Relaxed structures from a DFT study of N on B's site in BN (P63/mmc); at the measured lattice

They can include metastable forms, forms that only their symmetry keeps from distorting, and reference structures, such as a clean host or a free molecule. Many lattices were held, and may come from another functional. Learned potentials proposed many of the starting structures, and made any amorphous part.

A supercell with the defect (47 B and 49 N atoms, charge +2), relaxed in r2SCAN:
96
Lattice="7.512 0 6.661 -7.512 0 6.661 0 -8.6741 -6.661" pbc="T T T"
N 1.267 -7.973 -4.995
B 0.001 -7.226 -4.994
B -3.761 -7.946 -1.663
B -1.258 -7.947 -1.667
B 1.246 -7.946 -1.67
B 3.751 -7.946 -1.67
N -2.509 -7.225 -1.666
N -0.005 -7.225 -1.667
N 2.499 -7.225 -1.668
B -2.509 -5.78 -1.668
B -0.007 -5.78 -1.663
B 2.498 -5.78 -1.663
N -1.257 -5.056 -1.665
N 1.247 -5.056 -1.651
B 1.245 -3.612 -1.657
N -0.005 -2.888 -1.651
N -3.755 -7.974 1.665
N -1.234 -7.936 1.665
N 1.261 -7.946 1.667
N 3.762 -7.946 1.667
N 6.257 -7.936 1.667
B -4.999 -7.228 1.666
B -2.488 -7.226 1.665
B 0.022 -7.214 1.666
B 2.513 -7.248 1.667
B 5.002 -7.215 1.667
N -5 -5.79 1.667
N -2.487 -5.781 1.666
N 2.511 -5.781 1.666
N 0.032 -5.75 1.666
N 4.991 -5.749 1.667
B -6.254 -5.059 1.667
B -3.745 -5.059 1.667
B -1.238 -5.054 1.666
B 1.287 -5.077 1.666
B 3.736 -5.077 1.667
N -3.74 -3.614 1.667
N -1.212 -3.605 1.666
N 1.343 -3.555 1.666
N 3.678 -3.554 1.666
B -2.493 -2.885 1.667
N 2.511 -2.881 1.665
B -0.006 -2.846 1.666
N 2.511 -1.533 1.665
N -2.498 -1.442 1.667
N -0.003 -1.432 1.666
B -1.274 -0.699 1.667
B 1.22 -0.723 1.665
B -1.258 -7.947 4.995
B 1.246 -7.946 5
N -2.509 -7.225 4.994
N -0.005 -7.225 4.995
N 2.499 -7.225 4.996
B -2.509 -5.78 4.996
B -0.007 -5.78 4.991
B 2.498 -5.78 4.992
N -3.761 -5.056 5.009
N -1.257 -5.056 4.993
N 1.247 -5.056 4.979
N 3.751 -5.056 4.981
B -3.761 -3.612 5.001
B -1.258 -3.612 4.993
B 1.245 -3.612 4.987
B 3.751 -3.612 4.989
B 6.254 -3.612 4.996
N -5.013 -2.888 5.026
N -2.509 -2.888 5.007
N -0.005 -2.888 4.979
N 2.499 -2.888 4.964
N 5.003 -2.888 4.983
B -5.014 -1.441 5.003
B -2.509 -1.442 4.998
B -0.007 -1.442 4.988
B 2.498 -1.441 4.987
B 5.003 -1.442 4.992
N -6.265 -0.719 5.012
N -3.761 -0.719 5.01
N -1.257 -0.72 4.993
N 1.247 -0.719 4.978
N 3.751 -0.719 4.979
N 6.255 -0.72 4.996
N -0.002 -5.781 8.328
B -1.249 -5.053 8.328
N -1.277 -3.604 8.328
N 1.252 -3.614 8.329
B 0.005 -2.886 8.328
B 2.513 -2.892 8.328
B -2.482 -2.846 8.327
N -2.487 -1.432 8.326
N 0.009 -1.442 8.328
N 2.512 -1.445 8.329
B -3.708 -0.722 8.326
B -1.214 -0.699 8.326
B 1.266 -0.724 8.328
B 3.759 -0.723 8.329
B -0.007 -1.442 11.662

A supercell with the defect (47 B and 49 N atoms, charge +2), relaxed in HSE06:
96
Lattice="7.512 0 6.661 -7.512 0 6.661 0 -8.6741 -6.661" pbc="T T T"
N 1.266 -7.976 -4.995
B 0.001 -7.228 -4.994
B -3.761 -7.945 -1.662
B -1.258 -7.946 -1.666
B 1.246 -7.945 -1.67
B 3.751 -7.945 -1.67
N -2.509 -7.224 -1.665
N -0.005 -7.224 -1.666
N 2.499 -7.224 -1.668
B -2.509 -5.779 -1.667
B -0.007 -5.779 -1.664
B 2.498 -5.779 -1.664
N -1.257 -5.055 -1.665
N 1.247 -5.055 -1.651
B 1.245 -3.611 -1.659
N -0.005 -2.887 -1.652
N -3.755 -7.976 1.665
N -1.233 -7.937 1.665
N 1.261 -7.947 1.666
N 3.761 -7.947 1.667
N 6.256 -7.936 1.667
B -4.999 -7.23 1.666
B -2.488 -7.228 1.665
B 0.023 -7.214 1.666
B 2.512 -7.249 1.667
B 5.001 -7.215 1.667
N -5 -5.791 1.666
N -2.486 -5.782 1.665
N 2.511 -5.781 1.666
N 0.034 -5.749 1.665
N 4.989 -5.749 1.667
B -6.254 -5.06 1.667
B -3.744 -5.06 1.666
B -1.237 -5.054 1.665
B 1.289 -5.076 1.666
B 3.734 -5.076 1.667
N -3.74 -3.615 1.666
N -1.21 -3.605 1.666
N 1.352 -3.551 1.666
N 3.669 -3.55 1.666
B -2.492 -2.886 1.666
N 2.512 -2.881 1.666
B -0.004 -2.846 1.666
N 2.511 -1.544 1.665
N -2.498 -1.443 1.667
N -0.002 -1.433 1.666
B -1.274 -0.7 1.667
B 1.22 -0.726 1.666
B -1.258 -7.946 4.995
B 1.246 -7.945 5
N -2.509 -7.224 4.994
N -0.005 -7.224 4.995
N 2.499 -7.224 4.997
B -2.509 -5.779 4.996
B -0.007 -5.78 4.992
B 2.498 -5.779 4.992
N -3.761 -5.055 5.008
N -1.257 -5.055 4.994
N 1.247 -5.055 4.98
N 3.751 -5.055 4.981
B -3.761 -3.611 4.999
B -1.258 -3.612 4.994
B 1.245 -3.611 4.989
B 3.751 -3.611 4.99
B 6.254 -3.611 4.996
N -5.013 -2.887 5.024
N -2.509 -2.887 5.007
N -0.005 -2.887 4.981
N 2.499 -2.887 4.966
N 5.003 -2.887 4.983
B -5.014 -1.44 5.002
B -2.509 -1.441 4.998
B -0.007 -1.441 4.99
B 2.498 -1.44 4.989
B 5.003 -1.441 4.992
N -6.265 -0.719 5.012
N -3.761 -0.719 5.011
N -1.257 -0.719 4.994
N 1.247 -0.719 4.979
N 3.751 -0.719 4.98
N 6.255 -0.719 4.996
N -0.002 -5.782 8.328
B -1.25 -5.054 8.328
N -1.279 -3.605 8.328
N 1.251 -3.615 8.328
B 0.004 -2.887 8.328
B 2.513 -2.893 8.328
B -2.484 -2.846 8.327
N -2.487 -1.433 8.326
N 0.008 -1.443 8.327
N 2.512 -1.446 8.328
B -3.708 -0.725 8.326
B -1.214 -0.7 8.326
B 1.266 -0.724 8.327
B 3.759 -0.724 8.329
B -0.007 -1.441 11.661

A supercell with the defect (47 B and 49 N atoms, charge +2), relaxed in PBEsol:
96
Lattice="7.512 0 6.661 -7.512 0 6.661 0 -8.6741 -6.661" pbc="T T T"
N 1.269 -7.973 -4.995
B 0.004 -7.227 -4.994
B -3.763 -7.947 -1.662
B -1.259 -7.947 -1.668
B 1.244 -7.947 -1.673
B 3.749 -7.947 -1.672
N -2.51 -7.225 -1.665
N -0.006 -7.225 -1.668
N 2.498 -7.225 -1.67
B -2.51 -5.781 -1.668
B -0.008 -5.781 -1.664
B 2.497 -5.78 -1.663
N -1.258 -5.057 -1.665
N 1.246 -5.056 -1.65
B 1.244 -3.612 -1.655
N -0.006 -2.888 -1.649
N -3.755 -7.974 1.665
N -1.234 -7.936 1.666
N 1.261 -7.945 1.667
N 3.763 -7.945 1.668
N 6.259 -7.935 1.668
B -4.997 -7.227 1.666
B -2.489 -7.227 1.665
B 0.022 -7.212 1.666
B 2.514 -7.245 1.667
B 5.004 -7.213 1.668
N -4.999 -5.789 1.666
N -2.486 -5.782 1.666
N 2.512 -5.779 1.666
N 0.032 -5.749 1.666
N 4.993 -5.748 1.667
B -6.252 -5.058 1.667
B -3.743 -5.058 1.667
B -1.238 -5.054 1.666
B 1.287 -5.07 1.666
B 3.738 -5.069 1.667
N -3.739 -3.613 1.667
N -1.211 -3.605 1.666
N 1.345 -3.555 1.665
N 3.678 -3.554 1.666
B -2.49 -2.885 1.667
B 0.001 -2.85 1.666
N 2.512 -2.881 1.665
N 2.512 -1.534 1.665
N -2.496 -1.442 1.667
N -0.001 -1.433 1.666
B -1.27 -0.7 1.667
B 1.228 -0.726 1.666
B -1.259 -7.947 4.996
B 1.244 -7.947 5.002
N -2.51 -7.225 4.993
N -0.006 -7.225 4.996
N 2.498 -7.225 4.998
B -2.51 -5.78 4.996
B -0.008 -5.781 4.991
B 2.497 -5.78 4.991
N -3.762 -5.056 5.008
N -1.258 -5.057 4.992
N 1.246 -5.057 4.978
N 3.75 -5.057 4.98
B -3.762 -3.612 5.002
B -1.259 -3.612 4.992
B 1.244 -3.612 4.984
B 3.75 -3.612 4.987
B 6.253 -3.612 4.997
N -5.014 -2.888 5.027
N -2.51 -2.888 5.007
N -0.006 -2.888 4.977
N 2.498 -2.888 4.963
N 5.002 -2.888 4.982
B -5.015 -1.441 5.006
B -2.51 -1.442 4.998
B -0.008 -1.442 4.986
B 2.497 -1.441 4.984
B 5.002 -1.442 4.992
N -6.266 -0.72 5.015
N -3.762 -0.72 5.012
N -1.258 -0.72 4.992
N 1.246 -0.72 4.976
N 3.75 -0.72 4.978
N 6.254 -0.72 4.998
N 0.001 -5.781 8.329
B -1.247 -5.054 8.328
N -1.276 -3.605 8.328
N 1.253 -3.613 8.328
B 0.005 -2.886 8.328
B 2.514 -2.891 8.328
B -2.487 -2.85 8.327
N -2.487 -1.433 8.326
N 0.009 -1.442 8.328
N 2.513 -1.444 8.329
B -3.714 -0.725 8.326
B -1.216 -0.7 8.327
B 1.266 -0.723 8.328
B 3.761 -0.722 8.329
B -0.008 -1.442 11.665

A supercell with the defect (47 B and 49 N atoms, charge +2), relaxed in RPBE:
96
Lattice="7.512 0 6.661 -7.512 0 6.661 0 -8.6741 -6.661" pbc="T T T"
N 1.267 -7.972 -4.996
B 0.003 -7.226 -4.994
B -3.761 -7.946 -1.662
B -1.258 -7.947 -1.667
B 1.246 -7.946 -1.672
B 3.751 -7.946 -1.671
N -2.509 -7.225 -1.665
N -0.005 -7.225 -1.668
N 2.499 -7.225 -1.669
B -2.509 -5.78 -1.668
B -0.007 -5.78 -1.664
B 2.498 -5.78 -1.663
N -1.257 -5.056 -1.665
N 1.247 -5.056 -1.651
B 1.245 -3.611 -1.658
N -0.005 -2.888 -1.65
N -3.756 -7.973 1.665
N -1.235 -7.936 1.665
N 1.26 -7.946 1.666
N 3.762 -7.946 1.668
N 6.258 -7.936 1.667
B -4.999 -7.227 1.665
B -2.49 -7.227 1.665
B 0.021 -7.213 1.666
B 2.513 -7.246 1.667
B 5.003 -7.214 1.667
N -5 -5.789 1.666
N -2.488 -5.782 1.665
N 0.03 -5.75 1.666
N 2.511 -5.78 1.666
N 4.993 -5.75 1.667
B -6.253 -5.058 1.667
B -3.745 -5.058 1.666
B -1.239 -5.055 1.666
B 1.286 -5.073 1.665
B 3.738 -5.073 1.666
N -3.74 -3.614 1.667
N -1.213 -3.606 1.666
N 1.338 -3.558 1.665
N 3.683 -3.557 1.666
B -2.492 -2.886 1.667
N 2.511 -2.881 1.665
B -0.003 -2.85 1.666
N 2.511 -1.528 1.665
N -2.498 -1.442 1.667
N -0.002 -1.433 1.666
B -1.272 -0.701 1.667
B 1.224 -0.724 1.665
B -1.258 -7.947 4.996
B 1.245 -7.946 5.001
N -2.509 -7.225 4.994
N -0.005 -7.225 4.996
N 2.499 -7.225 4.998
B -2.509 -5.78 4.996
B -0.007 -5.78 4.992
B 2.498 -5.78 4.992
N -3.761 -5.056 5.008
N -1.257 -5.056 4.994
N 1.247 -5.056 4.98
N 3.751 -5.056 4.981
B -3.761 -3.612 5
B -1.258 -3.612 4.993
B 1.245 -3.612 4.988
B 3.751 -3.612 4.989
B 6.254 -3.612 4.997
N -5.013 -2.888 5.024
N -2.509 -2.888 5.008
N -0.005 -2.888 4.979
N 2.499 -2.888 4.967
N 5.003 -2.888 4.983
B -5.014 -1.441 5.004
B -2.509 -1.442 4.998
B -0.007 -1.442 4.988
B 2.498 -1.441 4.987
B 5.003 -1.442 4.992
N -6.265 -0.719 5.014
N -3.761 -0.719 5.011
N -1.257 -0.719 4.993
N 1.247 -0.719 4.978
N 3.751 -0.719 4.979
N 6.255 -0.719 4.998
N 0 -5.781 8.328
B -1.248 -5.054 8.328
N -1.276 -3.605 8.327
N 1.252 -3.614 8.328
B 0.005 -2.887 8.328
B 2.513 -2.892 8.328
B -2.485 -2.85 8.326
N -2.488 -1.433 8.325
N 0.008 -1.443 8.327
N 2.512 -1.444 8.328
B -3.712 -0.723 8.325
B -1.216 -0.7 8.326
B 1.266 -0.724 8.328
B 3.76 -0.722 8.329
B -0.007 -1.442 11.663
